Calculated properties

With r2SCAN+rVV10, we obtain for a loss peak (mostly the antisymmetric deformation of CH3 bonded to N; the higher in wavenumber of 2 such) in the infrared difference spectrum (after less before, reacting groups only, field normal to the surface, 20 cm-1 line width) of the step O-H* + O-SiMe2(NMe2)* → (O)2SiMe2* + HNMe2 (earlier: SiMe2(NMe2)2 binds at O-H and loses NMe2 as HNMe2) on amorphous InGaZnO4 with 6.9 OH per nm² (1.2 nm² cell) (remark: such values missed their lab check in r2SCAN+rVV10; one small patch, and a learned potential made the glass; the product may have lower forms) a harmonic frequency of 1505 cm-1.
With rev-vdW-DF2, we obtain for the band of the rock of CH3 bonded to C (mixed with the C-C stretch of CH3 bonded to C; 2 modes per cell) at the reacting site after the step O-SiMe3* + SiH2(NEt2)2 → O-SiH2(NEt2)* + SiMe3(NEt2) (earlier: SiMe3(NMe2) binds at O-H and loses NMe2 as HNMe2) on hydroxylated (101) face of α-cristobalite SiO₂ with 4.9 OH nm⁻² present as single silanols (1.6 nm² cell) (remark: such values missed their lab check in r2SCAN+rVV10; the product may have lower forms) an intensity-weighted band center in the harmonic approximation of 1087 cm-1.
Calculations on the boron-hydrogen pair (B_Ga–Hᵢ) in ZB GaAs (charge +1, Cs symmetry, local vibrational mode: the 3rd highest of 6) with RPBE at r2SCAN's lattice (remark: the structure may be metastable in r2SCAN) yield a harmonic wavenumber for a supercell of 64 lattice sites with single-k-point sampling of 531 cm-1.
Calculations on the band of the symmetric C-H stretch of CH2 bonded to C and three Ru (one mode per cell) at the reacting site after the step ZnEt2 → ZnEt* + Et* on bare Ru(0001) surface (1.0 nm² cell) with rev-vdW-DF2 (remark: such values missed their lab check in r2SCAN+rVV10; the product may have lower forms) yield a harmonic frequency of 2304 cm-1.